With transition-state theory on r2SCAN+rVV10, we obtain for the reaction Hf(NMe2)4 → C8H23HfN4* + H* (by C-H scission; Hf(NMe2)4 = tetrakis(dimethylamido)hafnium) at a full inhibitor layer of (dimethylamino)dimethyl(octyl)silane (bound by SiMe2(nOct)(NMe2) → SiC11H26N* + CH3*; 1.3 per nm²), less one molecule per cell, on clean tungsten (110) surface (in-plane cell area 1.48 nm², pressure of the gas 10 Pa) (remark: not checked against measurements; with estimated vibrations) a log10(r_net / s⁻¹) per site at 150 °C, competing reactions neglected of 1.6, a log10(r_net / s⁻¹) per site at 250 °C, competing reactions neglected of 0.0 and a log10(r_net / s⁻¹) per site at 350 °C, competing reactions neglected of -1.1.
With transition-state theory on optB88-vdW//r2SCAN+rVV10, we obtain for the reaction [C8H17O3P]H* + MoCl5 → [C8H17O3P]MoCl4* + HCl at a full inhibitor layer of octylphosphonic acid (bound by OctPO3H2 → PC8H18O3* + ½ H2; 5.0 per nm²) on bare TiN(100) (1.78 nm² cell, gas at 10 Pa) (remark: not checked against measurements; a higher saddle may lie on the way; the adsorbed precursor is ionized, so this holds only at about one per cell; with estimated vibrations) a log10(r_net / s⁻¹) per site at 250 °C, competing reactions neglected of -8.1, a log10(r_net / s⁻¹) per site at 400 °C, competing reactions neglected of -6.8 and a log10(r_net / s⁻¹) per site at 550 °C, competing reactions neglected of -6.0.
Calculations on the reaction O-[C3H9Si]* + Y(MeCp)3 → O-Y(MeCp)2* + [C3H9Si]MeCp (Y(MeCp)3 = tris(methylcyclopentadienyl)yttrium) at a full inhibitor layer of (dimethylamino)trimethylsilane (bound by SiMe3(NMe2) + H* → SiC3H9* + C2H7N; 2.5 per nm²) on amorphous HfO2 with 6.7 OH per nm² (1.19 nm² cell, gas at 10 Pa) with transition-state theory on ωB97M-V//r2SCAN+rVV10 (remark: not checked against measurements; from a constrained structure, not a true saddle; one patch of a glass that a learned potential made; the final products' energy is unknown; with estimated vibrations) yield a log10(r_net / s⁻¹) per site at 150 °C, competing reactions neglected of -36.3, a log10(r_net / s⁻¹) per site at 250 °C, competing reactions neglected of -30.0 and a log10(r_net / s⁻¹) per site at 350 °C, competing reactions neglected of -25.7.
Calculations on the reaction Si(OH)(OtBu)3 → C12H27O4Si* + H* (by O-H scission; Si(OH)(OtBu)3 = tris(tert-butoxy)(hydroxy)silane) at a full inhibitor layer of butanethiol (bound by BuSH → C4H9S* + ½ H2; 6.1 per nm²) on clean copper (111) surface (in-plane cell area 1.48 nm², pressure of the gas 10 Pa) with transition-state theory on rev-vdW-DF2//r2SCAN+rVV10 (remark: not checked against measurements; a structure isn't fully relaxed; a surface atom is drawn up, over an unknown barrier; an inhibitor lifts off the surface, over an unknown barrier; from a constrained structure, not a true saddle; includes a rearrangement of the surface; the final products' energy is unknown; with estimated vibrations) yield a log10(r_net / s⁻¹) per site at 150 °C, competing reactions neglected of -45.5, a log10(r_net / s⁻¹) per site at 250 °C, competing reactions neglected of -37.1 and a log10(r_net / s⁻¹) per site at 350 °C, competing reactions neglected of -31.4.
With transition-state theory on ωB97M-V//r2SCAN+rVV10, we obtain for the reaction O-H* + TiBr4 → O-TiBr3* + HBr at a full inhibitor layer of (dimethylamino)trimethylsilane (bound by SiMe3(NMe2) + H* → SiC3H9* + C2H7N; 2.8 per nm²), less one molecule per cell, on amorphous SiO2 with 4.1 OH per nm² (1.45 nm² cell, gas at 10 Pa) (remark: not checked against measurements; one patch of a glass that a learned potential made; the slab has a lower form; with estimated vibrations) a log10(r_net / s⁻¹) per site at 250 °C, competing reactions neglected of -3.0, a log10(r_net / s⁻¹) per site at 400 °C, competing reactions neglected of -2.4 and a log10(r_net / s⁻¹) per site at 550 °C, competing reactions neglected of -2.0.
Calculations on the reaction MoCl5 → MoCl5* (between the inhibitors) at a full inhibitor layer of (dimethylamino)trimethylsilane (bound by SiMe3(NMe2) → SiC5H14N* + ½ H2; 1.9 per nm²) on clean iridium (111) surface (in-plane cell area 1.59 nm², pressure of the gas 10 Pa) with transition-state theory on rev-vdW-DF2//r2SCAN+rVV10 (remark: not checked against measurements; from a constrained structure, not a true saddle; the adsorbed precursor is ionized, so this holds only at about one per cell; the inhibitors move aside, over an unknown barrier; the product can fall back, so it assumes a further step that takes 1 s; the top may be a constrained point on the way into the layer; the top may be too high; with estimated vibrations) yield a log10(r_net / s⁻¹) per site at 250 °C, competing reactions neglected of 0.7.
With transition-state theory on rev-vdW-DF2//r2SCAN+rVV10, we obtain for the reaction [C8H17S]* + Ru(tmm)(CO)3 → [C8H17S]Ru(tmm)(CO)2* + CO (Ru(tmm)(CO)3 = tricarbonyl(trimethylenemethane)ruthenium) at a full inhibitor layer of 1-octanethiol (bound by OctSH → C8H17S* + ½ H2; 5.7 per nm²), less one molecule per cell, on clean ruthenium (0001) surface (in-plane cell area 1.57 nm², pressure of the gas 10 Pa) (remark: not checked against measurements; from a constrained structure, not a true saddle; the reference layer relaxed to a lower form; the top may be a constrained point on the way into the layer; with estimated vibrations) a log10(r_net / s⁻¹) per site at 150 °C, competing reactions neglected of -15.9, a log10(r_net / s⁻¹) per site at 250 °C, competing reactions neglected of -13.2 and a log10(r_net / s⁻¹) per site at 350 °C, competing reactions neglected of -11.3.